First-principles data

| Crystal | System | Method | Remark | Relative enthalpy ΔH at 298 K (isolated reactants taken as zero) [kJ mol⁻¹] |
|---|---|---|---|---|
| the reactant complex of the gas-phase ligand exchange Si(CH3)4 + AlCl3 → SiCl(CH3)3 + Al(CH3)Cl2 | singlet | ωB97M-V//ωB97X-D3(BJ) | not checked against measurements | -35.4 |
| the reactant complex of the gas-phase reaction MoCl5 + Si(OH)2(OSiH3)2 → Mo(OSi(OH)(OSiH3)2)Cl4 + HCl | doublet; second reactant: a molecular model of a geminal silanol; surface modeled: silica | ωB97M-V//ωB97X-D3(BJ) | not checked against measurements | -72.0 |
| reactant complex for HfCl4 + Si(NH2)4 → Hf(NHSi(NH2)3)Cl3 + HCl in the gas phase | singlet; second reactant: a molecular model of an amino group; surface modeled: silicon nitride | PBE0-D3(BJ)//ωB97X-D3(BJ) | not checked against measurements | -155.6 |
| reactant complex of the gas-phase ligand exchange Ru(dmpd)2 + Al(CH3)3 → Ru(dmpd)(CH3) + Al(dmpd)(CH3)2 | singlet; dmpd: 2,4-dimethylpentadienyl | ωB97M-V//ωB97X-D3(BJ) | not checked against measurements | -34.2 |
| the reactant complex of the gas-phase ligand exchange SiH3N(CH3)2 + Al(CH3)2Cl → SiH2ClN(CH3)2 + AlH(CH3)2 | singlet | PBE0-D3(BJ)//ωB97X-D3(BJ) | not checked against measurements | -108.8 |
| intermediate complex on the reactant side of the transition state for the gas-phase insertion NbI5 + SiH2 → Nb(SiH2I)I4 | spin singlet | PW6B95-D3(BJ)//ωB97X-D3(BJ) | not checked against measurements | -150.5 |
| initial complex of WF6 with AlH3 on the gas-phase ligand-exchange pathway to WHF5 + AlH2F | spin singlet | PBE0-D3(BJ)//ωB97X-D3(BJ) | not checked against measurements | -16.9 |
| reactant complex of the gas-phase reaction Ru(C2H5)Cp(CO) + HOSiH2OSiH2OH → RuH(OSiH2OSiH2OH)(C2H5)Cp(CO) | singlet; second reactant: a molecular model of a pair of neighbouring silanols; surface modeled: silica | PW6B95-D3(BJ)//ωB97X-D3(BJ) | not checked against measurements | -42.1 |